Computed values

Formula  Space group  Case  Theory  Remark  Net spin on all the Pt atoms [electrons]  Net spin on all the S atoms [electrons]  Net spin on all the Si atoms [electrons]
diamond cubic Si  Fd-3m  Pt on Si's site next to S on Si's site, charge 0, spin 1, about C3v symmetry  PBEsol on HSE06 geometries  the ground state is unsure; a mean over unlike nuclei or directions; not a gapped ground state in this method; sensitive to the k-mesh  0.23  0.05  1.72